Calculated properties

At the PET-OMat-S+D3(BJ) (machine-learned potential) level, a neutral Ge monovacancy in a sheet of Ge6SnSe8 (30-atom cell, chemical potentials of the pure elements) shows a defect formation enthalpy ΔHf of 1.03 eV.
According to MACE-MPA-0 (machine-learned potential), a neutral Au monovacancy (site 2 of 4) in Au-Cu-Bi compound Au8Cu4Bi (C2/m) (26-atom cell, chemical potentials of the pure elements) has a defect formation enthalpy ΔHf of 0.56 eV.